Task: estimate the PBEsol result for Fe₂Pd₅Pt (space group No. 139).
Answer: volume 14.0 Å3/atom

Q: What does TM give for AuCu₂GaTe₄ (space group No. 121)?
A: The N(E) within ~0.4 eV of E_F is 0.538 states/eV per atom.

Q: What does HSE12 give for a sheet of Nb2Mo2O11 (space group R-3m) (1 layer)?
A: The electron affinity is 5.98 eV.

Q: What does PBEsol give for a neutral missing Sb atom (V_Sb) in Ca₄GaSb (space group No. 123) (24-atom cell)?
A: The N(E) within ~0.4 eV of E_F is 0.503 states/eV per atom.

Task: estimate the LDA result for Pb substituting for Si (site 1 of 2) in SnSiGe2 (space group P-4m2) (1 in 8).
Answer: theoretical ε(lowest unoccupied) − ε(highest occupied) 0.000 eV

Task: estimate the PBEsol+DMFT result for MoCu₃Te₄ (space group No. 215).
Answer: max. long-lived d moment (PM state) 0.600 Bohr magnetons and largest instantaneous d-electron local moment 1.884 Bohr magnetons

Task: estimate the optPBE-vdW result for Cu₃Sc₂InO₆ (space group No. 12).
Answer: effective mass of electrons 0.74 mₑ

Q: What does HSE06 give for a Ru substitutional on Ge (Ru_Ge) in cubic In₂Ge₂O₇ (1 in 8) (remark: doubtful: it includes the strain energy of another functional's geometry)?
A: The substitution energy E_sub is 2.15 eV.